DFT results

Pb16PdZr3Ti12O48 (space group No. 99) by the Bethe-Salpeter equation (on r2SCAN's bands) → BSE binding energy of the lowest singlet exciton 0.449 eV
La4Si2PO8Cl (space group No. 11), gap: HSE06 by the Bethe-Salpeter equation (on r2SCAN's bands) → BSE binding energy of the lowest singlet exciton 0.674 eV, energy spacing from the lowest singlet exciton (S1) to the first nondark one 0.000 meV, ΔEST 102.9 meV
GeSiS3 (space group No. 1) by the Bethe-Salpeter equation (on r2SCAN's bands) → BSE binding energy of the lowest singlet exciton 0.285 eV, energy spacing from the lowest singlet exciton (S1) to the first nondark one 0.000 meV, ΔEST 114.4 meV
Cu(N2)(AsF6) (space group P212121), gap: HSE06 by the Bethe-Salpeter equation (on r2SCAN's bands) → BSE binding energy of the lowest singlet exciton 3.217 eV, energy spacing from the lowest singlet exciton (S1) to the first nondark one 0.000 meV, ΔEST 353.5 meV
Y3BiO6 (space group No. 206), gap: HSE06 by the Bethe-Salpeter equation (on r2SCAN's bands) → BSE binding energy of the lowest singlet exciton 0.425 eV, energy spacing from the lowest singlet exciton (S1) to the first nondark one 0.000 meV, ΔEST 542.6 meV
ordered CsIn0.5Ga0.5F3 (space group No. 225), gap: HSE06 by the Bethe-Salpeter equation (on r2SCAN's bands) → BSE binding energy of the lowest singlet exciton 1.115 eV, E(first bright exciton) − E(S1) 0.000 meV, energy spacing from the lowest singlet exciton (S1) to the first nondark one 0.000 meV, total oscillator strength of the lowest bright exciton 12.89 per nm³, f_osc (first bright exciton, optimal polarization) 12.9 per nm³, ΔEST 1550.0 meV
Sr6Ti4IrNbV12O48 (space group No. 2), gap: HSE06 by the Bethe-Salpeter equation (on r2SCAN's bands) → BSE binding energy of the lowest singlet exciton 0.669 eV, ΔEST 113.4 meV
TlCuMg17Cd5S24 (space group No. 1) by the Bethe-Salpeter equation (on r2SCAN's bands) → BSE binding energy of the lowest singlet exciton 0.731 eV, ΔEST 113.2 meV
Y2Bi12PtRuO24 (space group No. 148), gap: HSE06 by the Bethe-Salpeter equation (on r2SCAN's bands) → BSE binding energy of the lowest singlet exciton 0.394 eV
antifluorite K2O, gap: G0W0 by the Bethe-Salpeter equation (on r2SCAN's bands) → BSE binding energy of the lowest singlet exciton 0.774 eV, E(first bright exciton) − E(S1) 0.000 meV, energy spacing from the lowest singlet exciton (S1) to the first nondark one 0.000 meV, total oscillator strength of the lowest bright exciton 3.17 per nm³, f_osc (first bright exciton, optimal polarization) 3.2 per nm³
Cs2GeCl4 (space group No. 62), gap: HSE06 by the Bethe-Salpeter equation (on r2SCAN's bands) → BSE binding energy of the lowest singlet exciton 1.367 eV, E(first bright exciton) − E(S1) 0.000 meV, energy spacing from the lowest singlet exciton (S1) to the first nondark one 0.000 meV, total oscillator strength of the lowest bright exciton 0.54 per nm³, f_osc (first bright exciton, optimal polarization) 1.6 per nm³, ΔEST 916.2 meV
Hf2Ta2O9 (space group Ima2), gap: HSE06 by the Bethe-Salpeter equation (on r2SCAN's bands) → BSE binding energy of the lowest singlet exciton 0.597 eV, energy spacing from the lowest singlet exciton (S1) to the first nondark one 0.000 meV, ΔEST 26.4 meV